First-principles data

crystal; functional; GH [GPa]; Young's modulus (Voigt–Reuss–Hill average) [GPa]; elastic modulus C11 [GPa]; elastic modulus C12 [GPa]; elastic modulus C13 [GPa]
calcite-type GaBO3; r²SCAN; 117.1; 297.4; 457.3; 166.5; 112.6